With PBEsol, we obtain for ScGe2SbSe5 [Cm, #8] a min. optical phonon freq. at Γ (imag. as negative) of 31.20 cm⁻¹.

Calculations on CdSr2H6 [Fm-3m, #225] with LDA yield an elastic constant C44 of 35.90 GPa, a polycrystalline Poisson's ratio ν (Hill average) of 0.220, a longitudinal acoustic velocity (polycrystalline average) of 4.536 km/s, a transverse elastic wave velocity in the polycrystal of 2.717 km/s and a Θ_D (elastic) of 391.9 K.

Calculations on Ga4Mo2TiHf5 [Cm, #8] with PBEsol yield a longitudinal acoustic velocity (polycrystalline average) of 4.543 km/s, a transverse elastic wave velocity in the polycrystal of 2.414 km/s and a Θ_D (elastic) of 310.2 K.

Calculations on silver indium telluride [I-42m, #121] (+1% biaxial strain in the (110) plane, other dimensions held) with vdW-DF2 yield a calculated electronic band gap of 0.5 eV. As measured, unstrained AgInTe2 (chalcopyrite, I-42d) has a band gap of 0.96 eV.